DFT results

V_O + 2 H near the a-La₂O₃/a-SiO₂ interface, 0.5 Å deep in a-La₂O₃, measured from interface 1 / r²SCAN (remark: one site in one model; its depth differs with its charge; not checked against measurements) / E_b (positive = bound) vs. 2 isolated interstitial H atoms 3.5 Å into a-SiO₂, E_F at the CBM of a-La₂O₃: 0.19 eV